reactant complex of the gas-phase abstraction Pt(CH3)3Cp + F → Pt(CH2)(CH3)2Cp + HF, multiplicity = 2 / PBE0-D3(BJ)//ωB97X-D3(BJ) (remark: not checked against measurements) / H_rel (298 K, separated reactants as zero) -171.3 kJ/mol
Ga-Zn-O in the amorphous phase (Ga:Zn at. ratio 5:1), O atom (bonded to 2 Ga and 1 Zn; 2.87 Å from the defect) at an O vacancy (charge +2; the missing O was bonded to 3 Ga; nearest metals Ga at 2.0 Å, Ga at 2.2 Å, Ga at 2.2 Å, Ga at 3.1 Å and Ga at 3.6 Å) / r²SCAN (remark: not checked against measurements; a learned potential made the glass; without the cell's charged background, about 0.2 eV higher per unit of positive charge; with the core hole its sign may differ) / O 1s BE shift (initial state only) vs. mean O BE of the defect-free film 0.16 eV / initial-state contribution to the O 1s binding energy shift, referenced to the same atom with no defect present 0.33 eV
gaseous Mo(C2H4)(CO)3, name: tricarbonyl(ethylene)molybdenum / CCSD(T)//ωB97X-D3(BJ) (remark: not checked against measurements) / vertical ionisation energy (VIE) 7.83 eV / adiabatic ionization energy 7.57 eV / VEA 1.32 eV / EA (adiabatic) 1.60 eV / vertical detachment energy (VDE) of the anion 1.91 eV
amorphous In-Ga-Zn-O (In:Ga:Zn = 2:3:1), O atom (of a hydroxyl; neighbours Ga at 2.18 Å (which has 5 O), In at 2.21 Å (6 O), In at 2.45 Å (4 O); H at 0.971 Å; 0.97 Å from the defect) at interstitial H (charge -1; as a hydroxyl; nearest metals Ga at 2.5 Å, In at 2.7 Å, Ga at 2.9 Å, In at 2.9 Å and Ga at 3.1 Å) / HSE06 ΔSCF on r2SCAN geometries (remark: a learned potential made the glass; metals trap two of the electrons, and in HSE06 such forms are almost never as stable as charge +1; without the cell's charged background, about 0.2 eV higher per unit of positive charge) / O 1s core-level binding energy shift relative to the O average in the defect-free film 0.71 eV
wurtzite-structure GaN containing 12.5 at.% magnesium and 12.5 at.% tin relative to total cations, stress-free, Ga₃₆Mg₆Sn₆N₄₈ SQS supercell, one configuration, monodomain / PBEsol (remark: the same calculation in r2SCAN+rVV10 missed its lab check) / 33 component of the piezoelectric strain tensor d 4.5 pm/V / 31 component of the piezoelectric strain tensor d -2.2 pm/V / 15 component of the piezoelectric strain tensor d -4.1 pm/V / d33,f piezo coefficient of a clamped thin film (c-axis direction) 3.25 pm/V
Mo(C₆H₆)₂(g) + 8 SiHCl₃(g) → MoSi₂(s) + 2 C₆H₆(g) + 6 SiCl₄(g) + 4 H₂(g) / optB88-vdW//rev-vdW-DF2 (remark: this method missed its lab check, putting depositions too far uphill) / electronic reaction energy ΔEr -2.53 eV / reaction Gibbs energy at 200 °C with all gaseous species at partial pressures of 1 bar -3.82 eV / reaction Gibbs energy at 300 °C with all gaseous species at partial pressures of 1 bar -4.05 eV / reaction Gibbs energy at 400 °C with all gaseous species at partial pressures of 1 bar -4.29 eV
gaseous WCl4(OH), name: tetrachloro(hydroxo)tungsten / G0W0@ωB97X-D3(BJ)//ωB97X-D3(BJ) (remark: not checked against measurements) / negative of the energy of occupied level 1 relative to vacuum, counted from the highest, degenerate levels grouped 8.7 eV / negative of the energy of occupied level 2 relative to vacuum, counted from the highest, degenerate levels grouped 11.2 eV / negative of the energy of occupied level 3 relative to vacuum, counted from the highest, degenerate levels grouped 11.5 eV / negative of the energy of occupied level 4 relative to vacuum, counted from the highest, degenerate levels grouped 11.8 eV / negative of the energy of occupied level 5 relative to vacuum, counted from the highest, degenerate levels grouped 12.0 eV / negative of the energy of occupied level 6 relative to vacuum, counted from the highest, degenerate levels grouped 12.5 eV
gaseous Ni(dmap), name: (1-dimethylamino-2-propoxo)nickel / binary-encounter-Bethe (BEB) theory on G0W0 levels//ωB97X-D3(BJ) (remark: not checked against measurements) / peak value of the total electron ionisation cross-section Q_ion 23.9 Å² / electron energy at the ionization cross section maximum 84 eV
α-cristobalite SiO₂(101) slab bearing 4.9 single silanols (≡Si-OH) per square nanometer of surface, band of the symmetric C-H stretch of CH2 bonded to C and Ru (2 modes per cell) at the reacting site after the step O-H* + Ru(EtCp)(dmpd) → O-Ru(dmpd)* + EtCpH (dmpd = 2,4-dimethylpentadienyl), simulation cell of 1.6 nm² / PBEsol (remark: the product may have lower forms) / mean length of the bonds involved in the stretch 1.100 Å
Al(acetylacetonate)(CH₃)₂/RuAl(110) (Al/Ru-terminated), acac: acetylacetonate / rev-vdW-DF2 / nearest surface Ru distance from adsorbate Al 2.57 Å / d_min(Al_ads-Al_surf) 2.73 Å / nearest surface Ru distance from adsorbate C 2.11 Å / nearest surface Al distance from adsorbate O 1.94 Å / nearest surface Ru distance from adsorbate O 2.21 Å / longest Al-C bond length in the adsorbate 2.18 Å
Ca/Ta co-substituted Pca2₁ ZrO₂ (Ca on 6.25% of cation sites, Ta on 12.5% of cation sites), zero stress, one Zr₂₆Ta₄Ca₂O₆₄ SQS supercell, coherent switching, oxygen moving across the cation planes, Pbcm pathway / HSE06 on r2SCAN+rVV10 geometries / computed band-gap energy (at the transition state) 4.78 eV
decomposition of surface-bound SiH₃Cl to surface-bound SiH₂Cl and H on Si-terminated PtSi(011) (b < a < c) bearing an Cl precoverage of 6.3 per nm², A = 1.58 nm² / harmonic transition-state theory on RPBE//rev-vdW-DF2 (remark: the surface itself rearranges) / log₁₀(k_−1/s⁻¹), reverse step, per site with θ = 1 for each reacting adsorbate, T = 300 °C 5.8
O vacancy near the amorphous Al₂O₃/amorphous SiO₂ interface, 0.9 Å into the amorphous SiO2 from interface 1, total charge 0, reaction: Si-Si + a free H atom → Si• + H-Si, or a bridge of H / LC-ωPBE (remark: one path at one site in one model; not checked against measurements) / activation energy for the reverse reaction, Ea,r 0.34 eV
aqueous Ge–Ge hydrolysis of the germanium model cluster GeH₂(GeH₃)–GeH₃, direct pathway with no adduct intermediate, in pure water, 6 extra water molecules treated explicitly / LC-ωPBE-D3(BJ)/SMD//B3LYP-D4 (remark: this method missed its lab check; rough, as its top isn't a saddle; ωB97M-V's barriers for Ge and SiGe are far above those from measured etch rates) / largest free energy barrier at 25 °C measured from the reactants or any preceding minimum 173.4 kJ/mol / log10 of the per-bond transition state theory rate in s⁻¹ at 25 °C in pure H2O -17.6
bare hexagonal La2O3(0001), surface O atom (bonded to 3 La, and to Hf of the adsorbate; 0.2 Å above the adsorbate-free surface's top heavy atom) beside intact adsorbed Hf(NMe2)4, coverage 0.83 per nm² / PBEsol ΔSCF on r2SCAN+rVV10 geometries (remark: its lab check passed, but had no case like this; the substrate's O line converged slowly; a little less sure, as it converged slowly) / ΔEB(O 1s) relative to the substrate line 0.55 eV
In-Ga-O in the amorphous phase (In:Ga at. ratio 1:2), Ga atom (bonded to 5 O; 3.90 Å from the defect) at interstitial H (charge -1; as H on metal; nearest metals In at 1.8 Å, Ga at 1.9 Å, Ga at 2.6 Å, In at 2.7 Å and Ga at 3.2 Å) / r²SCAN (remark: such values missed their lab check; a learned potential made the glass; usually not the lowest form at this charge) / ⁷¹Ga quadrupolar coupling constant C_Q -23.8 MHz / EFG asymmetry parameter η 0.89
aqueous-phase oxidation of AlCl₂(H₂O)-AsH₂ (a model cluster for AlAs) with H₂O₂ at the Al-As bond, alternative path (not the lowest found) via multi-step oxidation, 3 extra explicit waters, 1 M etchant / PBE0-D3(BJ)/SMD//B3LYP-D4 (remark: this method missed its lab check; the metal has fewer neighbors than in many solids, so may react far more easily than its film; the metal may hold too few waters; ωB97M-V's barriers on metals are below measured ones) / largest free energy barrier at 25 °C measured from the reactants or any preceding minimum 48.3 kJ/mol
Ge monomer on bare InAs(110) / r2SCAN+rVV10 (remark: this method missed its lab check on barriers) / Ea for hopping along the fast-diffusion direction 0.477 eV / Ea for hopping along the second-fastest diffusion direction 0.864 eV
bare Mo(110), band of the symmetric N-H stretch of NH2 bonded to two Mo (2 modes per cell) at the reacting site after the step N2H4 → NH2* + NH2* (N2H4 dissociates at its N-N bond), 1.1 nm² cell / rev-vdW-DF2 (remark: such values missed their lab check in r2SCAN+rVV10; the product may have lower forms) / harmonic vibrational frequency (intensity-weighted average) 3298 cm^-1
CuAu-I ordered In₀.₅Ga₀.₅As, Ga-site Zn paired with an As vacancy, In and Ga in alternate (001) planes (the real alloy is mostly random), charge 0, atom: As with 1 Zn at 2.39 Å, 1 Ga at 2.45 Å and 2 In at 2.61 Å, 2.4 Å from the defect / r2SCAN ΔSCF (remark: such values missed their lab check; one k-point can split like atoms by about 0.3 eV) / ΔBE(As 3d) vs. defect-free bulk -0.24 eV / initial-state term of ΔEB(As 3d) (defective minus perfect crystal) -0.28 eV / final-state contribution to the As 3d core-level shift relative to the perfect crystal 0.04 eV
LaCu₂Si₂ (lanthanum copper silicide) (No. 139) / RPBE + Boltzmann transport (remark: the same calculation in r2SCAN missed its lab check) / electron mean free path λ along a at 295 K, from the ρλ product and the phonon-limited resistivity 13.6 nm / λc at 295 K, electron mean free path from (ρλ)_c/ρph,c 12.4 nm / λe along a (current-weighted, T = 295 K) 14.4 nm / current-weighted electron mean free path along the c axis at 295 K 13.4 nm
SiC (polytype 3C, space group F-43m, dopant Mn, C-site dopant occupancy 3.12%, concentration 1.5×10²¹ cm⁻³), neutral dopants repeated periodically, r2SCAN lattice constants of the undoped host, site symmetry m (Cs), SOC neglected / HSE06 on r2SCAN geometries (remark: not checked against measurements; another form is close in energy, and other methods may prefer it) / computed mean energy of the majority-spin Mn d level in the gap relative to the VBM 0.36 eV / computed lower band edge of the majority-channel Mn d gap level with respect to the VBM -0.45 eV / computed highest energy of the majority-spin Mn d-like gap state above the top of the valence band 0.93 eV / occupancy of the majority-spin in-gap Mn d level 100 % / manganese share of the majority-spin Mn d band in the band gap 56 %
monoclinic HfO2 (P21/c), In on Hf's site next to interstitial Li, charge +1, spin 1/2, about C1 symmetry, nucleus: O with 3 Hf at 2.13 to 2.16 Å and 1 O at 2.33 Å, with the most spin / r2SCAN on HSE06 geometries (remark: in a test radical the isotropic part was over 25% off the all-electron value) / ¹⁷O A_iso -70.6 MHz / uniaxial hyperfine constant b of the oxygen-17 nucleus (A∥ = a + 2b) -69.9 MHz
first TS of aqueous H₂O₂-mediated Ge-Sn bond oxidation in the GeSn model cluster GeH₂(OH)-SnH₃, 3 further explicit waters, etchant at 1 mol/L, multistep oxidation; at this point: Ge-O forms and 2 H transfers / ωB97M-V/SMD//B3LYP-D4 / WBI of the Ge–Sn bond to the leaving group 0.93 / central Ge atomic charge (IAO) 0.59 e / q_IAO(leaving Sn) 0.49 e / Wiberg index for the partially formed Ge-O bond 0.34
gaseous HfCpCl3, 10 Pa in 100 Pa of N2 / unimolecular rate theory on ωB97M-V//PBE0-D3(BJ) (remark: this method missed its lab check on main-group rates) / upper bound on the total one-step unimolecular decomposition rate constant, as log10(k/s⁻¹), at 100 °C -41.6 / upper bound on the total one-step unimolecular decomposition rate constant, as log10(k/s⁻¹), at 200 °C -28.7 / upper bound on the total one-step unimolecular decomposition rate constant, as log10(k/s⁻¹), at 300 °C -20.4 / upper bound on the total one-step unimolecular decomposition rate constant, as log10(k/s⁻¹), at 400 °C -14.6
Ta(110) at a terrace loading of 4.9 Cl/nm², etch step *TaOCl + *Cl → TaOCl2(g) (the Ta is an adatom, and takes Cl from the terrace), cell area 1.23 nm² / RPBE//r2SCAN+rVV10 (remark: not checked against measurements; the open-shell product is less sure) / overall energy barrier, desorption included (largest energy rise from any state to any later state) 3.24 eV
amorphous SiO₂ on an amorphous InGaZnO₄ substrate (structural model 2), Si atom (bonded to 1 F at 1.57 Å and 3 O at 1.59 to 1.61 Å; bonded to the added F; 3.7 Å into the amorphous SiO2 from the interface) at an O vacancy with added 2 F (charge 0; 5.3 Å into the amorphous SiO2 from the interface) in a stack / r2SCAN ΔSCF on HSE06 geometries (remark: atoms' shifts narrowly missed their lab check; one small model of the interface; the frozen core made Si's shifts 12% too large in test molecules) / Si 2p core-level shift (CLS) referenced to the same atom in the defect-free cell 0.33 eV
an antiparallel bilayer of CdI2-type ZnBr2 on GaSe in AbbA CbA stacking, sites lettered from the bottom, anions in capitals, strained to a common lattice / rev-vdW-DF2 (remark: not checked against measurements) / Ev vs. top-surface vacuum level -5.889 eV / energy of the conduction band bottom with the top-side vacuum level set to zero -4.084 eV
diffusion of the Al self-interstitial along the coincidence interface of RuAl(110) with Ti(0001), 10:18 coincidence cell, rotation angle 5.3°, Ti strained by -2.2% and -4.2% / r²SCAN (remark: this method missed its lab check; an idealized interface; metastable, as the host can rebuild around the defect; a path might leave an antisite behind; may depend on the cell's width; the defect's lowest form includes an antisite, and might come apart) / excess migration barrier over bulk for the easiest direction 1.71 eV / migration barrier in the easiest direction minus the bulk's, plus the segregation energy -0.15 eV
cubic gallium arsenide, Ta interstitial, lowest formation energy configuration for each q / DD-r2SCAN / principal value of the isotropic elastic dipole tensor, P, for q = +2 and EF = E_VBM (positive = expansive) 8.1 eV
amorphous In-Ga-Zn-O (In:Ga:Zn = 1:1:2), O atom (bonded to 1 In, 1 Ga and 1 Zn; 3.62 Å from the defect) at an O vacancy with one H 3.1 Å away (charge -1; as H on metal; the missing O was bonded to 2 Ga and 1 Zn; the metals nearest to the vacant site are In at 1.8 Å, Zn at 2.1 Å, Ga at 2.7 Å, In at 3.0 Å and Ga at 3.1 Å) / r²SCAN (remark: not checked against measurements; a learned potential made the glass; it may ionize in a larger cell; metals trap two of the electrons, and in HSE06 such forms are almost never as stable as charge +1; without the cell's charged background, about 0.2 eV higher per unit of positive charge; with the core hole its sign may differ) / O 1s BE shift (initial state only) vs. mean O BE of the defect-free film -0.90 eV / initial-state contribution to the O 1s binding energy shift, referenced to the same atom with no defect present -0.20 eV
In-Ga-O in the amorphous phase (In:Ga at. ratio 3:1), O atom (bonded to 4 In; 3.31 Å from the defect) at an O vacancy (charge +2; the missing O was bonded to 2 In and 1 Ga; nearest metals Ga at 2.0 Å, In at 2.5 Å, In at 3.0 Å, In at 3.2 Å and Ga at 3.4 Å) / HSE06 on r2SCAN geometries (remark: such values missed their lab check; a learned potential made the glass; includes a lasting rearrangement of the glass) / ¹⁷O QCC (C_Q) -1.63 MHz